Calculated properties

With DD-PBE0 on HSE06 geometries, we obtain for Al on Si's site next to interstitial H in ZrSiO4 (I41/amd) (charge +1, spin 1/2, about C1 symmetry, nucleus: O with 1 Al at 1.81 Å and 2 Zr at 2.23 to 2.34 Å, with the most spin) an isotropic hyperfine parameter a for ¹⁷O of -49.0 MHz, an electron–nuclear dipolar coupling constant T for ¹⁷O (A∥ = A<sub>iso</sub> + 2T) of -126 MHz, a ¹⁷O quadrupole coupling constant of -14.7 MHz and a Voronoi spin population of the atom of 0.849 electrons.